At the rVV10 level, ordered HfTe0.25Se0.75 (I4mm) shows a B_0 of 54 GPa.
According to PBEsol, CaInN (P4/nmm) has a B_0 of 77 GPa.
According to SevenNet-0 (machine-learned potential), KGeO3 (P4mm) (remark: doubtful: the cell is unstable against strain in DFT) has a B_0 of 71 GPa.
According to PET-OMat-S (machine-learned potential), Na2AlInH8 (Amm2) has a B_0 of 12 GPa.
At the MACE-MPA-0+D3(BJ) (machine-learned potential) level, HfTiN2Br2 (P2/m) shows a B_0 of 55 GPa.
According to PBEsol, Sr2MgSe3 (Immm) has a B_0 of 49 GPa.
At the PET-OMat-S (machine-learned potential) level, Ti2Nb2N3 (I4/mmm) shows a B_0 of 253 GPa.
At the SevenNet-0 (machine-learned potential) level, ordered Ba0.5Sr1.5CuO2Se (I4mm) shows a B_0 of 66 GPa.
At the MACE-MPA-0 (machine-learned potential) level, TaRuAl (Cmcm) shows a B_0 of 211 GPa.
At the PET-OMat-S (machine-learned potential) level, LiGaC (F-43m) shows a B_0 of 117 GPa.
According to PBEsol, ordered MnAl0.25In0.75 (I4/mmm) has a B_0 of 113 GPa.
According to rVV10, Bi3SbTe4Br4 (Cm) has a B_0 of 21 GPa.
At the MACE-MPA-0 (machine-learned potential) level, BaMgSe2 (P6_3/mmc) shows a B_0 of 49 GPa.
According to MACE-MPA-0 (machine-learned potential), ordered In0.75Al0.25As0.75Sb0.25 (R3m) has a B_0 of 50 GPa.
According to PBEsol, ZrRhPdAu (Pmmm) has a B_0 of 206 GPa.
At the HSE06 level, CsYIn2BrCl5 (P1) shows a B_0 of 7 GPa.